Calculations on near-interfacial Si_i defect in a SiO<sub>2</sub>/Si<sub>3</sub>N<sub>4</sub> stack (1.8 Å into the amorphous SiO2 from interface 1, bonded to 1 N + 2 O + 1 Si at charge +2, bonded to 2 O + 2 Si at charge 0) with TASK (remark: one site in one model; shallow levels aren't counted; includes a wider rearrangement of the stack; the defect moves or rebonds away from this site) yield a preferred charge state for a Fermi level at the valence band top of amorphous Si<sub>3</sub>N<sub>4</sub> of 2 e and a defect charge state with the Fermi level at the conduction band edge of amorphous Si<sub>3</sub>N<sub>4</sub> of 0.00 e.

With DFT (r2SCAN), we obtain for N vacancy near the amorphous Al<sub>2</sub>O<sub>3</sub>/amorphous Si<sub>3</sub>N<sub>4</sub> interface (2-coordinated site (all Si) in amorphous Si<sub>3</sub>N<sub>4</sub>, 4.1 Å away from interface 2) (remark: one site in one model; shallow levels aren't counted) a preferred charge state for a Fermi level at the valence band top of amorphous Si<sub>3</sub>N<sub>4</sub> of 1 e and a defect charge state with the Fermi level at the conduction band edge of amorphous Si<sub>3</sub>N<sub>4</sub> of -1 e.